Simulation summary

With HSE06 on r2SCAN geometries, we obtain for an In atom (bonded to 5 O at 2.08 to 2.19 Å) in amorphous In-Ga oxide (In:Ga = 1:1) (defect-free, quenched sample 1) (remark: such values missed their lab check, which had only other elements; a learned potential made the glass) a quadrupole coupling C_Q of ¹¹⁵In of 245 MHz.

With LAK on r2SCAN geometries, we obtain for an In atom (bonded to 6 O; 3.66 Å from the defect) at interstitial H (charge -1; as a hydroxyl; nearest metals In at 2.5 Å, In at 2.6 Å, In at 2.8 Å, In at 2.8 Å and Zn at 3.4 Å) in non-crystalline In–Ga–Zn oxide with [In]:[Ga]:[Zn] = 10:1:1 (remark: such values missed their lab check, which had only other elements; a learned potential made the glass; it may ionize in a larger cell; metals trap two of the electrons, and in HSE06 such forms are almost never as stable as charge +1; the sign means little, as η is near 1) a quadrupole coupling C_Q of ¹¹⁵In of -200 MHz.

Calculations on an In atom (bonded to 4 O at 2.02 to 2.10 Å) in amorphous InGaZnO4 of low density (4.75 g/cm³) (defect-free, quenched sample 2) with HSE06 on r2SCAN geometries (remark: such values missed their lab check, which had only other elements; a learned potential made the glass) yield a quadrupole coupling C_Q of ¹¹⁵In of -286 MHz.

Calculations on an In atom (bonded to 5 O; 3.34 Å from the defect) at interstitial H (charge -1; as H on metal; nearest metals Ga at 1.6 Å, Ga at 2.0 Å, Zn at 2.6 Å, Zn at 3.1 Å and In at 3.3 Å) in non-crystalline In–Ga–Zn oxide with [In]:[Ga]:[Zn] = 2:1:3 with DFT-r2SCAN (remark: such values missed their lab check, which had only other elements; a learned potential made the glass; usually not the lowest form at this charge) yield a quadrupole coupling C_Q of ¹¹⁵In of 231 MHz and a field-gradient asymmetry η of 0.74.